Relaxed structures from a DFT study of Pd on Si's site at the perfect screw dislocation in Si (Fd-3m)

They can include metastable forms and reference structures, such as a clean host or a free molecule. Learned potentials proposed many of the starting structures, and made any amorphous part.

The defect in the dipole's cell (PdSi575, charge -2), relaxed in r2SCAN:
576
Lattice="20.3435 -18.8596 1.9249 19.8426 18.8596 -1.9245 0 0 15.3992" pbc="T T T"
Si 28.891 9.811 -0.946
Si 13.274 8.98 -0.695
Si 26.659 9.064 -0.718
Si 13.275 6.621 -0.633
Si 15.496 9.779 -0.554
Si 24.409 13.004 -0.565
Si 17.759 5.877 -0.466
Si 24.436 5.926 -0.528
Si 19.978 6.683 -0.452
Si 19.968 9.04 -0.491
Si 22.191 9.843 -0.529
Si 15.49 12.137 -0.515
Si 22.184 12.201 -0.476
Si 17.71 12.936 -0.438
Si 17.789 3.522 -0.327
Si 17.681 15.291 -0.296
Si 19.898 16.104 -0.279
Si 13.574 -0.457 0.046
Si 15.738 0.363 -0.032
Si 39.043 0.377 0.03
Si 19.848 18.456 -0.031
Si 5.597 0.436 0.085
Si 28.797 0.497 0.305
Si 13.513 -2.815 0.359
Si 26.802 -2.716 0.442
Si 5.489 2.781 0.36
Si 34.524 3.466 0.401
Si 32.308 2.639 0.527
Si 11.326 -3.702 0.647
Si 7.721 3.506 0.608
Si 11.309 -6.022 0.722
Si 7.712 5.881 0.698
Si 29.119 -6.721 0.797
Si 30.017 6.662 0.859
Si 30.023 9.024 0.931
Si 9.926 6.654 1.039
Si 9.922 9.018 0.954
Si 9.057 -6.688 1.053
Si 31.322 -5.941 1.146
Si 27.774 5.974 1.192
Si 12.148 9.787 1.185
Si 31.109 -3.604 1.319
Si 12.204 2.677 1.338
Si 27.769 3.643 1.278
Si 14.405 5.851 1.337
Si 25.545 9.845 1.25
Si 25.544 12.21 1.311
Si 6.762 -2.671 1.386
Si 16.628 6.65 1.433
Si 23.323 6.706 1.408
Si 16.619 9.007 1.387
Si 23.316 9.063 1.379
Si 18.841 9.808 1.433
Si 14.364 12.926 1.395
Si 4.542 -3.493 1.512
Si 25.569 2.788 1.528
Si 14.423 3.491 1.483
Si 21.102 5.903 1.48
Si 18.83 12.164 1.48
Si 21.05 12.967 1.472
Si 33.395 -2.826 1.61
Si 10.288 -0.553 1.603
Si 18.916 2.735 1.63
Si 21.128 3.546 1.611
Si 21.019 15.321 1.616
Si 25.515 0.434 1.841
Si 33.416 -0.475 1.866
Si 16.787 -0.433 1.95
Si 23.351 -0.387 1.908
Si 35.658 0.342 1.942
Si 2.197 0.414 1.916
Si 12.408 0.353 1.88
Si 18.994 0.384 1.899
Si 6.677 -0.344 2.032
Si 19.152 -16.129 2.192
Si 21.365 -15.314 2.208
Si 21.301 -3.541 2.2
Si 16.841 -2.786 2.183
Si 23.52 -2.73 2.237
Si 21.346 -12.959 2.335
Si 19.095 -6.702 2.334
Si 21.315 -5.896 2.34
Si 14.628 -3.592 2.29
Si 28.063 -3.538 2.34
Si 35.644 2.694 2.281
Si 4.367 3.575 2.286
Si 16.883 -12.223 2.378
Si 23.565 -12.158 2.406
Si 16.88 -9.864 2.425
Si 23.563 -9.802 2.432
Si 19.102 -9.059 2.379
Si 14.638 -5.947 2.42
Si 14.659 -13.029 2.472
Si 25.775 -6.649 2.48
Si 10.158 -2.776 2.514
Si 12.415 -9.092 2.627
Si 25.782 -8.999 2.561
Si 12.421 -6.743 2.633
Si 28.002 -5.877 2.642
Si 31.164 3.469 2.573
Si 8.817 2.863 2.653
Si 31.155 5.838 2.709
Si 28.873 0.447 2.861
Si 8.713 0.557 2.932
Si 28.894 9.824 2.908
Si 7.934 -5.87 3.044
Si 11.059 5.851 3.03
Si 32.484 -6.714 3.094
Si 28.941 2.793 3.11
Si 7.948 -3.5 3.163
Pd 30.101 -2.674 3.243
Si 11.065 3.485 3.174
Si 13.279 6.647 3.22
Si 26.666 6.705 3.165
Si 13.268 9.013 3.153
Si 26.664 9.065 3.153
Si 24.44 5.928 3.329
Si 15.496 9.79 3.294
Si 22.188 9.837 3.317
Si 15.486 12.148 3.33
Si 24.405 12.995 3.273
Si 17.753 5.871 3.38
Si 19.973 6.677 3.393
Si 19.965 9.034 3.356
Si 22.182 12.194 3.37
Si 17.707 12.945 3.413
Si 34.667 -3.577 3.468
Si 3.389 -2.722 3.493
Si 15.562 2.699 3.464
Si 17.779 3.514 3.517
Si 24.461 3.573 3.453
Si 36.894 -2.781 3.562
Si 22.249 2.764 3.555
Si 17.675 15.301 3.551
Si 19.892 16.107 3.573
Si 26.791 -0.358 3.697
Si 3.243 -0.381 3.83
Si 36.867 -0.427 3.804
Si 15.61 0.355 3.824
Si 22.305 0.413 3.822
Si 39.077 0.384 3.847
Si 19.83 18.458 3.842
Si 13.385 -0.463 3.926
Si 20.112 -0.404 3.851
Si 5.41 0.434 3.903
Si 32.492 0.374 3.929
Si 22.499 -16.094 4.106
Si 18.023 -15.354 4.149
Si 17.966 -3.571 4.12
Si 20.18 -2.756 4.094
Si 24.738 -3.493 4.19
Si 13.497 -2.807 4.208
Si 5.477 2.794 4.211
Si 18.007 -12.994 4.282
Si 24.696 -12.929 4.332
Si 20.229 -12.184 4.269
Si 20.227 -9.825 4.306
Si 22.451 -9.018 4.343
Si 15.762 -6.729 4.332
Si 22.452 -6.657 4.286
Si 17.981 -5.926 4.253
Si 27.023 -2.682 4.256
Si 34.526 3.496 4.268
Si 13.541 -12.245 4.443
Si 15.762 -9.086 4.366
Si 24.68 -5.852 4.372
Si 30.437 -0.589 4.375
Si 32.304 2.7 4.427
Si 26.919 -12.14 4.499
Si 13.542 -9.891 4.505
Si 26.923 -9.78 4.505
Si 11.263 -3.528 4.462
Si 7.663 3.687 4.491
Si 29.153 -6.63 4.645
Si 11.269 -5.904 4.558
Si 7.676 6.008 4.56
Si 29.15 -9.001 4.739
Si 30.023 6.645 4.698
Si 9.928 9.049 4.794
Si 30.022 9.01 4.772
Si 9.053 -6.67 4.91
Si 31.376 -5.842 4.948
Si 9.926 6.685 4.877
Si 27.811 5.866 5.039
Si 12.145 9.836 5.032
Si 31.433 -3.463 5.067
Si 27.827 3.486 5.136
Si 25.53 9.866 5.095
Si 6.771 -2.702 5.205
Si 12.213 2.647 5.216
Si 14.404 5.838 5.18
Si 16.619 9.005 5.232
Si 23.309 9.064 5.228
Si 25.529 12.221 5.163
Si 14.372 12.936 5.25
Si 4.548 -3.507 5.348
Si 14.431 3.474 5.335
Si 21.095 5.906 5.327
Si 16.627 6.645 5.281
Si 23.313 6.707 5.256
Si 18.843 9.807 5.28
Si 18.835 12.165 5.326
Si 21.057 12.971 5.319
Si 33.638 -2.762 5.436
Si 25.591 2.774 5.373
Si 8.695 0.531 5.452
Si 18.907 2.737 5.474
Si 21.119 3.55 5.454
Si 21.031 15.327 5.461
Si 25.713 0.431 5.647
Si 6.576 -0.376 5.736
Si 23.485 -0.378 5.745
Si 33.696 -0.409 5.748
Si 18.973 0.384 5.721
Si 16.783 -0.436 5.751
Si 2.196 0.412 5.813
Si 35.856 0.39 5.799
Si 12.306 0.321 5.873
Si 19.167 -16.124 6.034
Si 21.333 -3.53 6.036
Si 16.835 -2.787 6.019
Si 21.38 -15.315 6.052
Si 14.625 -3.597 6.132
Si 23.568 -2.722 6.066
Si 35.692 2.725 6.125
Si 4.362 3.572 6.141
Si 21.36 -12.958 6.181
Si 16.889 -12.209 6.231
Si 19.108 -9.048 6.231
Si 19.106 -6.692 6.185
Si 21.327 -5.885 6.188
Si 14.668 -13.008 6.334
Si 23.579 -12.153 6.254
Si 16.885 -9.852 6.277
Si 23.576 -9.796 6.282
Si 25.803 -6.646 6.339
Si 14.636 -5.952 6.26
Si 12.409 -9.092 6.449
Si 25.803 -9.009 6.409
Si 12.412 -6.734 6.435
Si 28.062 -3.488 6.372
Si 8.825 2.754 6.358
Si 28.028 -5.852 6.521
Si 10.163 -2.884 6.508
Si 31.127 3.486 6.465
Si 31.139 5.854 6.571
Si 10.272 -0.577 6.78
Si 30.394 -0.537 6.818
Si 28.891 9.811 6.75
Si 32.476 -6.646 6.946
Si 7.916 -5.866 6.901
Si 11.042 5.854 6.866
Si 7.913 -3.5 7.043
Si 30.291 -2.851 6.987
Si 11.033 3.484 6.993
Si 26.655 6.714 6.962
Si 13.27 8.995 6.979
Si 26.657 9.065 6.972
Si 28.915 2.766 7.105
Si 13.273 6.632 7.052
Si 15.495 9.782 7.141
Si 24.408 13.003 7.134
Si 17.758 5.879 7.231
Si 24.437 5.921 7.167
Si 19.978 6.683 7.246
Si 19.966 9.041 7.208
Si 22.189 9.843 7.169
Si 15.491 12.139 7.178
Si 22.182 12.202 7.224
Si 34.725 -3.573 7.346
Si 3.409 -2.725 7.335
Si 15.579 2.706 7.321
Si 24.454 3.565 7.289
Si 17.713 12.937 7.261
Si 36.93 -2.773 7.439
Si 22.241 2.762 7.392
Si 17.789 3.524 7.369
Si 17.704 15.291 7.411
Si 19.912 16.104 7.426
Si 32.437 0.349 7.639
Si 22.298 0.408 7.618
Si 13.573 -0.457 7.744
Si 3.37 -0.38 7.687
Si 20.09 -0.404 7.671
Si 26.678 -0.369 7.702
Si 36.886 -0.424 7.71
Si 15.737 0.364 7.665
Si 39.073 0.391 7.727
Si 19.856 18.456 7.673
Si 5.596 0.436 7.783
Si 20.181 -2.755 7.925
Si 22.492 -16.094 7.966
Si 18.056 -15.326 7.994
Si 17.963 -3.564 7.96
Si 18.025 -12.975 8.13
Si 20.242 -12.174 8.114
Si 22.449 -6.661 8.136
Si 17.976 -5.92 8.099
Si 24.665 -3.504 8.067
Si 13.511 -2.816 8.056
Si 28.777 0.563 8.056
Si 5.489 2.781 8.058
Si 34.538 3.488 8.106
Si 24.695 -12.932 8.191
Si 20.233 -9.82 8.153
Si 15.758 -9.081 8.216
Si 22.454 -9.017 8.19
Si 15.755 -6.724 8.181
Si 24.672 -5.861 8.221
Si 26.886 -2.696 8.196
Si 32.321 2.672 8.245
Si 13.529 -12.227 8.297
Si 11.324 -3.702 8.344
Si 7.721 3.504 8.305
Si 26.91 -12.13 8.397
Si 13.529 -9.863 8.354
Si 26.914 -9.779 8.384
Si 11.308 -6.022 8.42
Si 7.713 5.879 8.395
Si 29.149 -6.666 8.515
Si 29.148 -9.029 8.6
Si 30.015 6.673 8.558
Si 30.023 9.031 8.63
Si 9.927 6.651 8.735
Si 9.924 9.013 8.65
Si 9.056 -6.688 8.75
Si 31.362 -5.893 8.873
Si 27.761 6.009 8.884
Si 12.159 9.759 8.877
Si 25.545 9.843 8.946
Si 31.364 -3.526 9.01
Si 12.203 2.678 9.033
Si 27.745 3.693 8.965
Si 14.402 5.854 9.026
Si 25.544 12.209 9.009
Si 6.757 -2.672 9.087
Si 16.626 6.651 9.13
Si 23.322 6.704 9.103
Si 16.615 9.009 9.085
Si 23.315 9.062 9.076
Si 18.838 9.808 9.134
Si 14.373 12.913 9.098
Si 4.536 -3.494 9.213
Si 25.561 2.796 9.228
Si 14.422 3.493 9.177
Si 21.101 5.901 9.177
Si 18.826 12.164 9.183
Si 21.047 12.966 9.174
Si 33.589 -2.795 9.269
Si 10.288 -0.554 9.303
Si 18.913 2.736 9.326
Si 21.127 3.544 9.305
Si 21.013 15.319 9.329
Si 25.499 0.437 9.531
Si 33.501 -0.451 9.566
Si 16.786 -0.432 9.646
Si 23.336 -0.382 9.604
Si 2.202 0.412 9.618
Si 12.408 0.353 9.578
Si 18.993 0.385 9.592
Si 35.718 0.367 9.642
Si 6.674 -0.346 9.731
Si 19.166 -16.117 9.891
Si 21.376 -15.306 9.908
Si 21.286 -3.541 9.89
Si 16.842 -2.785 9.873
Si 23.495 -2.724 9.923
Si 21.354 -12.951 10.033
Si 19.096 -6.699 10.031
Si 21.314 -5.894 10.036
Si 14.629 -3.59 9.985
Si 35.664 2.711 9.981
Si 4.365 3.569 9.986
Si 16.89 -12.213 10.078
Si 23.572 -12.149 10.105
Si 16.883 -9.857 10.124
Si 23.571 -9.792 10.132
Si 19.104 -9.055 10.077
Si 14.638 -5.944 10.117
Si 14.667 -13.013 10.174
Si 25.793 -6.631 10.193
Si 28.041 -3.494 10.243
Si 10.158 -2.777 10.214
Si 12.416 -9.088 10.326
Si 25.79 -8.986 10.264
Si 12.422 -6.739 10.332
Si 31.155 3.49 10.279
Si 28.028 -5.862 10.377
Si 8.816 2.859 10.351
Si 31.153 5.853 10.41
Si 28.787 0.575 10.549
Si 8.71 0.553 10.632
Si 28.893 9.828 10.609
Si 7.934 -5.87 10.742
Si 11.059 5.842 10.726
Si 32.506 -6.753 10.79
Si 28.903 2.88 10.809
Si 7.947 -3.5 10.862
Si 30.238 -2.767 10.93
Si 11.065 3.478 10.871
Si 13.282 6.631 10.918
Si 26.66 6.716 10.87
Si 13.272 8.991 10.853
Si 26.662 9.072 10.855
Si 24.436 5.933 11.029
Si 15.494 9.783 10.999
Si 22.188 9.835 11.016
Si 15.481 12.141 11.041
Si 24.406 12.991 10.974
Si 17.751 5.87 11.079
Si 19.973 6.675 11.093
Si 19.965 9.032 11.055
Si 22.181 12.192 11.07
Si 17.701 12.941 11.119
Si 34.709 -3.593 11.181
Si 3.385 -2.726 11.201
Si 15.56 2.701 11.161
Si 17.778 3.513 11.215
Si 24.45 3.579 11.152
Si 36.919 -2.785 11.275
Si 22.241 2.767 11.255
Si 17.653 15.296 11.28
Si 19.876 16.102 11.291
Si 26.75 -0.336 11.412
Si 3.24 -0.385 11.535
Si 20.102 -0.402 11.548
Si 36.881 -0.432 11.513
Si 15.611 0.357 11.522
Si 22.293 0.417 11.52
Si 13.386 -0.462 11.624
Si 5.407 0.428 11.606
Si 32.496 0.359 11.593
Si 39.086 0.382 11.554
Si 19.823 18.452 11.552
Si 22.499 -16.097 11.807
Si 18.038 -15.342 11.85
Si 17.954 -3.57 11.814
Si 20.161 -2.754 11.783
Si 17.978 -5.925 11.95
Si 24.627 -3.494 11.908
Si 13.5 -2.806 11.906
Si 30.373 -0.549 11.852
Si 5.473 2.787 11.912
Si 18.013 -12.986 11.982
Si 24.69 -12.938 12.032
Si 20.233 -12.181 11.968
Si 20.225 -9.825 12.005
Si 22.446 -9.022 12.042
Si 15.76 -6.727 12.03
Si 22.439 -6.663 11.985
Si 26.841 -2.669 12.01
Si 34.521 3.489 11.965
Si 13.542 -12.237 12.144
Si 15.762 -9.083 12.065
Si 24.659 -5.856 12.072
Si 32.298 2.684 12.112
Si 26.912 -12.158 12.198
Si 13.542 -9.885 12.206
Si 26.911 -9.804 12.204
Si 11.266 -3.527 12.161
Si 7.66 3.675 12.191
Si 11.27 -5.902 12.257
Si 7.669 5.993 12.26
Si 29.138 -9.051 12.446
Si 29.138 -6.694 12.364
Si 30.019 6.652 12.401
Si 9.924 9.009 12.499
Si 30.021 9.016 12.474
Si 9.053 -6.668 12.61
Si 9.922 6.655 12.579
Si 31.388 -6.028 12.693
Si 31.395 -3.711 12.782
Si 27.803 5.884 12.751
Si 12.149 9.766 12.751
Si 25.531 9.865 12.801
Si 6.772 -2.704 12.907
Si 12.213 2.645 12.916
Si 27.81 3.509 12.853
Si 14.404 5.836 12.885
Si 16.619 9.001 12.936
Si 23.309 9.066 12.929
Si 25.531 12.22 12.866
Si 14.431 3.472 13.037
Si 21.094 5.906 13.028
Si 16.628 6.642 12.983
Si 23.313 6.709 12.958
Si 18.843 9.805 12.981
Si 18.834 12.163 13.028
Si 14.353 12.917 12.963
Si 21.057 12.969 13.02
Si 4.55 -3.511 13.051
Si 33.573 -2.817 13.105
Si 25.575 2.789 13.078
Si 8.695 0.528 13.153
Si 18.904 2.737 13.175
Si 21.117 3.551 13.158
Si 21.03 15.325 13.165
Si 33.654 -0.459 13.425
Si 6.576 -0.378 13.438
Si 18.971 0.385 13.423
Si 25.683 0.447 13.36
Si 16.781 -0.435 13.451
Si 23.459 -0.374 13.45
Si 2.19 0.406 13.519
Si 35.82 0.358 13.491
Si 12.308 0.321 13.573
Si 19.168 -16.127 13.736
Si 21.276 -3.535 13.74
Si 16.835 -2.785 13.721
Si 21.38 -15.319 13.754
Si 14.625 -3.596 13.833
Si 23.484 -2.721 13.773
Si 35.675 2.7 13.82
Si 4.356 3.562 13.842
Si 21.355 -12.963 13.882
Si 16.886 -12.213 13.931
Si 19.102 -9.054 13.93
Si 19.094 -6.698 13.884
Si 21.312 -5.891 13.886
Si 14.664 -13.013 14.033
Si 23.574 -12.163 13.954
Si 16.881 -9.856 13.977
Si 23.564 -9.808 13.98
Si 25.777 -6.668 14.032
Si 14.637 -5.951 13.961
Si 27.979 -3.511 14.029
Si 12.41 -9.089 14.15
Si 25.79 -9.028 14.106
Si 12.413 -6.732 14.136
Si 8.825 2.75 14.061
Si 27.997 -5.88 14.212
Si 10.166 -2.885 14.207
Si 31.121 3.476 14.154
Si 31.136 5.847 14.267
Si 30.358 -0.61 14.369
Si 10.274 -0.578 14.48
Si 7.917 -5.866 14.602
Si 30.216 -2.923 14.61
Si 11.042 5.845 14.573
Si 32.485 -6.744 14.678
Si 7.917 -3.501 14.744
Si 11.034 3.478 14.696
Si 26.658 6.712 14.68
Si 28.918 2.733 14.797
Si 3.409 -2.725 15.036
Si 15.579 2.706 15.024
Si 24.452 3.573 15
Si 34.607 -3.592 15.073
Si 22.24 2.765 15.098
Si 36.847 -2.79 15.156
Si 32.381 0.308 15.294
Si 22.292 0.411 15.33
Si 3.371 -0.381 15.389
Si 20.085 -0.404 15.377
Si 26.664 -0.375 15.398
Si 36.845 -0.439 15.415
Si 20.167 -2.755 15.642
Si 22.487 -16.1 15.669
Si 18.042 -15.343 15.693
Si 17.953 -3.566 15.669
Si 24.601 -3.525 15.738
Si 18.015 -12.989 15.829
Si 20.233 -12.186 15.814
Si 22.43 -6.675 15.833
Si 17.973 -5.923 15.802
Si 24.686 -12.943 15.892
Si 20.223 -9.831 15.853
Si 15.756 -9.084 15.917
Si 22.443 -9.03 15.89
Si 15.753 -6.727 15.883
Si 24.647 -5.878 15.912
Si 13.526 -12.233 15.997
Si 26.9 -12.148 16.096
Si 13.527 -9.867 16.054
Si 26.898 -9.803 16.08
Si 29.131 -9.071 16.293
